[HISS] α-quartz SiO2 [P3221], interstitial O, net spin 1 μB at charge -1 and 0 μB at charge -2, in a metastable form at charge -2 (remark: such barriers missed their lab check, and real ones can be far lower): classical barrier for electron capture at charge state -1 (configuration-coordinate diagram) = 0.22 eV, electron capture barrier from Marcus theory (initial charge state -1) = 0.25 eV, ΔEb for h⁺ capture (Marcus), initial charge state -2 = 1.21 eV
[scalar-relativistic MP2] isolated neutral Co–Tl diatomic system, lowest electronic state found, unrestricted calculation (remark: unlike r2SCAN's): number of excess majority-spin electrons at a distance of 0.8 Å = 0.00
[r²SCAN] HZO [Pc], V_{Hf}-H_{i} associate, ferroelectric orthorhombic phase with alternating (001) planes of Hf and Zr, q = -3 (remark: such values missed their lab check): initial-state chemical shift of the oxygen 1s binding energy for one atom 1.5 Å from the centre of the defect, referenced to the perfect lattice = 0.24 eV, initial-state chemical shift of the oxygen 1s binding energy for one atom 2.2 Å from the centre of the defect, referenced to the perfect lattice = -0.95 eV, initial-state ΔBE(O 1s) w.r.t. perfect crystal (one atom at r = 2.5 Å from defect center, 3rd highest value of 3 site types at this r) = -1.07 eV, O 1s BE(defective) − BE(pristine), initial state only, single atom, 2nd highest value of 3 kinds of site at 2.5 Å from the defect centre = -0.94 eV, O 1s binding energy shift from the defect-free crystal in the initial-state approximation, for one atom 2.5 Å from the defect centre (highest value of 3 site types at this distance) = -0.87 eV, initial-state chemical shift of the oxygen 1s binding energy for one atom 2.8 Å from the centre of the defect, referenced to the perfect lattice = -1.10 eV
[CCSD(T)//ωB97X-D3(BJ)] gaseous GeH2(CF3), name: dihydrido(trifluoromethyl)germanium (remark: not checked against measurements): VIE = 9.38 eV, adiabatic IE = 8.44 eV, EA_vert = 1.73 eV, AEA = 2.46 eV, vertical detachment energy of the anion = 3.12 eV